## KPbIrH6 in P3m1, neutral Pb vacancy, 72-atom cell
HSE06 results
calculated widest gap near the Fermi level: 1.978 eV
calculated gap between filled and empty levels: 0.000 eV

## rock-salt GaN in Fm-3m, Au substituting for Ga, 1 in 16
HSE06 results
calculated widest gap near the Fermi level: 1.023 eV
calculated gap between filled and empty levels: 1.023 eV
experiment: undoped GaN (P63mc): band gap = 3.39 eV (bulk)